DFT results

## LaLuSe3 (Pnma)
hybrid DFT (HSE06) results
volume: 27.6 Å³/atom

## monoclinic Pd3Pt3Ag2 (C2/m)
EAM (force field) results
Hill shear modulus: 58.98 GPa
modulus of elasticity (Hill average): 162.5 GPa
highest zone-center phonon frequency of the computed cell: 227.6 1/cm
formation energy referenced to the Cmmm phases of Pd3Ag and Pt3Ag: 35.02 meV per atom
Poisson's ratio (Voigt–Reuss–Hill average): 0.378
longitudinal sound speed in the polycrystalline material: 4.393 km/s

## orthorhombic P2S3 (Pnma)
r2SCAN+D3(BJ) results
hole effective mass (harmonic mean over directions): 0.619 mₑ

## Cs2SeI4 (I4/mmm)
DD-RSH-CAM results
theoretical band gap: 3.59 eV

## trigonal Sn3S2Se4 (P3m1), +0.5% uniaxial strain along [0001]
rVV10 results
remark: without LO-TO splitting
highest-frequency Γ mode without LO–TO splitting: 290 1/cm

## famatinite Cu3SbS4
SevenNet-l3i5 (machine-learned potential) results
E_form: -0.24 eV atom⁻¹
measured: formation enthalpy -200 kJ/mol (298 K, EMF)

## hexagonal Mg3BAsO3 (P63/mmc)
DFT (r2SCAN) results
density ρ: 3.187 g/cm^3
mean NN distance: 1.823 Å
lattice parameter along the a axis: 4.831 Å
cell parameter along the c axis: 10.66 Å
average distance from the Mg site to its first coordination shell: 2.232 Å

## tetragonal Sr3PbTe4 (P4/mmm)
SevenNet-0 (machine-learned potential) results
volume: 37.7 Å³/atom